Compound & Space group & Case & Method & Remark & Result \\
\hline
zirconium tungsten oxide (ZrW2O8) & P-3m1, No. 164 & - & r2SCAN+D3(BJ) & doubtful: two programs disagree under rVV10 & reciprocal of the direction-averaged inverse hole effective mass 3.396 m_0 \\
Ni2AuCd intermetallic & P4/mmm, No. 123 & - & BEEF-vdW & - & density of states within about 0.2 eV of the Fermi energy 0.963 states/eV per atom; average band velocity magnitude at E_F 2.820 10⁵ m/s \\
KAgTe & P63/mmc & - & DFT-PBEsol & - & cell volume per atom 30.9 Å3/atom \\
Zr4Cd intermetallic & I4/mmm, No. 139 & - & r2SCAN+SOC & - & E_f -0.06 eV/atom \\
ZnHg4S4Se & R3m, No. 160 & at the lattice parameters of Cd4ZnS4Se & DFT-HSE06 & - & calculated E_g 0.71 eV \\
Sc4S4TeSe & Imm2, No. 44 & - & DFT-PBEsol & without LO-TO splitting & highest phonon wavenumber at q = 0 (without LO–TO splitting) 371 cm⁻¹ \\
CaRh2TlGe & I4mm & at 5 GPa & r2SCAN+rVV10+SOC & - & density of states within about 0.2 eV of the Fermi energy 0.383 states/eV per atom \\
silver hafnium niobium oxide (AgHfNbO5) & C2/c, No. 15 & at the lattice parameters of AgHfVO5 & DFT-HSE06 & - & calculated lowest direct band-gap energy E_dir 3.818 eV \\
SnNI & P4/nmm & on the lattice of CeNI & rVV10+SOC & - & density of states within about 0.2 eV of the Fermi energy 0.815 states/eV per atom \\
Ca2ZnNi2 & Immm & +1.6% biaxial strain in the (100) plane, other dimensions held & DFT-HSE06 & - & calculated E_g 0.00 eV \\
LaAg intermetallic & Cmcm, No. 63 & - & DFT-r2SCAN & without LO-TO splitting & highest phonon wavenumber at q = 0 (without LO–TO splitting) 111 cm⁻¹ \\
Zn2GeTe4 & I-42m, No. 121 & under uniaxial strain of +1.5% in the [100] direction & DFT-r2SCAN & - & lowest optical phonon frequency at Γ (imaginary shown as negative) 56.02 cm⁻¹ \\
AgPdCuSn intermetallic & I-4m2, No. 119 & - & DFT-r2SCAN & - & cell volume per atom 16.2 Å3/atom \\
TiPt4Al & Cmmm & +3% biaxial strain in the (001) plane & PET-MAD-S 1.6 (machine-learned potential) & - & cell volume per atom 15.6 Å3/atom \\
3R-WS2 & R3m & +3.6% uniaxial strain along [11-20], other dimensions held & rev-vdW-DF2 & - & mean nearest-neighbor separation 2.414 angstrom; shortest W–X distance (X in the first shell) 2.413 angstrom; maximum distance from W to its first-shell neighbors 2.438 angstrom \\
AlGa2N2P & Imm2, No. 44 & biaxial ε_∥ = +1.5%, (100) plane & B1WC & - & calculated lowest direct band-gap energy E_dir 0.952 eV \\